Computed values

Task: estimate the rev-vdW-DF2 result for the band of the Ge-H stretch of GeH bonded to Ge and two Si (2 modes per cell) at the reacting site after the step H* + H* → H2(g) (with one atom from each of two neighbouring top atoms that aren't dimerised (GeH-H and GeH-H); each site atom also has an outer H) on H-covered Si(001)-2×1 (2.4 nm² cell) (remark: the product may have lower forms).
Answer: average length of the stretching bonds 1.553 angstrom